crystal; system; method; remark; log10 of the uptake rate on O-covered Ru over that on HfO2 (250 °C); log10 of the uptake rate on O-covered Ru over that on HfO2 (400 °C); log10 of the uptake rate on O-covered Ru over that on HfO2 (550 °C)
Ru(0001), with a quarter layer of O in hcp hollows (2×2) versus amorphous HfO2 with 6.7 OH per nm²; initial uptake of MoO2Cl2 with no inhibitor, precursor at 10 Pa; transition-state theory on r²SCAN+rVV10 (no better than guessing on published processes); "this method missed its lab check on sticking probabilities; first steps on ideal surfaces, not a film's selectivity; one patch of a glass that a learned potential made; this approach missed its lab check on selectivity; uptake on O-covered Ru may be too high"; 0.0; 0.0; -0.1